{"compound": "C18H32Cl2CoN12O4", "space_group": "P-1", "method": "r2SCAN+rVV10", "ΔHf [eV atom⁻¹]": -0.28}
{"compound": "Zr2Co3Pt", "space_group": "R-3m", "method": "DFT-r2SCAN", "ΔHf [eV atom⁻¹]": -0.46}
{"compound": "SrCaLa2Ir", "space_group": "P4/mmm", "method": "DFT-r2SCAN", "ΔHf [eV atom⁻¹]": -0.37}
{"compound": "K2AgIn3F12", "space_group": "R-3m", "method": "DFT-r2SCAN", "ΔHf [eV atom⁻¹]": -2.66}
{"compound": "La4CoIn", "space_group": "C2/m", "method": "DFT-r2SCAN", "ΔHf [eV atom⁻¹]": -0.26}
{"compound": "NiFeV4O12", "space_group": "C2", "method": "r2SCAN+U", "ΔHf [eV atom⁻¹]": -2.15}
{"compound": "Na2CoTeO6", "space_group": "Cc", "method": "r2SCAN+U", "ΔHf [eV atom⁻¹]": -1.47}
{"compound": "MnCo2Sn3", "space_group": "Cmmm", "method": "DFT-r2SCAN", "ΔHf [eV atom⁻¹]": -0.01}
{"compound": "RbAgMnBr6", "space_group": "P312", "method": "r2SCAN+U+rVV10", "ΔHf [eV atom⁻¹]": -0.89}
{"compound": "Cs", "space_group": "Cmcm", "method": "DFT-r2SCAN", "ΔHf [eV atom⁻¹]": 0.00}
{"compound": "La2IrSn2", "space_group": "C2/m", "method": "DFT-r2SCAN", "ΔHf [eV atom⁻¹]": -0.88}
{"compound": "CoCu14Al", "space_group": "Amm2", "method": "DFT-r2SCAN", "ΔHf [eV atom⁻¹]": -0.01}
{"compound": "BeF2", "space_group": "P6222", "experiment": "BeF2 (phase not stated): formation enthalpy -1027 kJ/mol (298 K)", "method": "DFT-r2SCAN", "ΔHf [eV atom⁻¹]": -3.49}
{"compound": "Na2MnZr2S6", "space_group": "C2/m", "method": "DFT-r2SCAN", "ΔHf [eV atom⁻¹]": -1.63}
{"compound": "Sr2Ga2SiO7", "space_group": "P21", "method": "DFT-r2SCAN", "ΔHf [eV atom⁻¹]": -2.83}
{"compound": "Ba2TiSe4", "space_group": "Pnma", "method": "r2SCAN+rVV10", "ΔHf [eV atom⁻¹]": -1.96}
{"compound": "Sc3ZrC2Te2", "space_group": "P3m1", "method": "DFT-r2SCAN", "ΔHf [eV atom⁻¹]": -1.02}
{"compound": "Sr2TeSe5", "space_group": "P21212", "method": "r2SCAN+rVV10", "ΔHf [eV atom⁻¹]": -1.22}
{"compound": "C3H6MnN4O4", "space_group": "Pca21", "method": "r2SCAN+rVV10", "ΔHf [eV atom⁻¹]": -0.64}
{"compound": "Zr6CoAu2", "space_group": "P-62m", "method": "DFT-r2SCAN", "ΔHf [eV atom⁻¹]": -0.34}
{"compound": "MgZn2S3", "space_group": "Imm2", "method": "DFT-r2SCAN", "ΔHf [eV atom⁻¹]": -1.19}
{"compound": "CuZr4S8", "space_group": "F-43m", "method": "DFT-r2SCAN", "ΔHf [eV atom⁻¹]": -1.66}
{"compound": "CoFe2V3(PO4)6", "space_group": "P1", "method": "r2SCAN+U", "ΔHf [eV atom⁻¹]": -2.33}
{"compound": "Ba2MgIn2Sb4", "space_group": "C2/m", "method": "r2SCAN+rVV10", "ΔHf [eV atom⁻¹]": -0.72}